Computed values

Formula  Space group  Theory  Remark  Bulk modulus [GPa]
HfZrTa2Si2  I4mm  PBEsol  -  168
InAl4P5  R3m  PET-OMat-S (machine-learned potential)  -  77
MgLu2HfO6  R-3  HSEsol  -  121
Th4N4ClF3  Cm  PBEsol  -  53
Ga4PAs2Sb  P-4m2  PET-OMAD-S (machine-learned potential)  -  62
KNa2AuS2  Pnnm  SevenNet-l3i5 (machine-learned potential)  doubtful: it relaxed to a cell whose proportions differ from the given one's by over 8%  20
MgTi3N  Pm-3m  PET-OMAD-S (machine-learned potential)  -  140
LaIr2SiAs  I4mm  PBEsol  -  160
MgScCu4  F-43m  HSE06  -  97
SrHfCu4Al2  P-6m2  MACE-MPA-0 (machine-learned potential)  -  68
InGa2B2P5  R3m  PBEsol  -  94
TiMnCoGe  F-43m  PET-OMat-S (machine-learned potential)  -  197
K4Se3S  P3m1  PBEsol  -  16
HfZr2ScGa4Sb4  Imm2  PET-OMAD-S (machine-learned potential)  -  84
Al5As2Sb3  R3m  MACE-MPA-0 (machine-learned potential)  -  58
MoGaSb  I4mm  PET-OMAD-S (machine-learned potential)  -  148
Ge8SSe3Te4  R-3m  PET-MAD-S 1.6 (machine-learned potential)  -  55
Ni2Co3  R-3m  PBEsol  -  237
InGa2Sb2As  Imm2  PBEsol  -  53
Zr2S3Te  Pmn21  rVV10  -  31
In3SbSeS  Cmcm  PET-OMAD-S (machine-learned potential)  -  55
Zn4S3Te  I-42m  Stillinger-Weber (force field)  -  85
YRuPdSi2  I-4m2  PBEsol  -  161
CaYSe2  P4/mmm  PET-OMAD-S (machine-learned potential)  -  71